{"compound": "CaAl₂P₂", "space_group": "P6₃/mmc", "method": "r²SCAN+D3(BJ)", "average electron effective mass [m_e]": 0.34}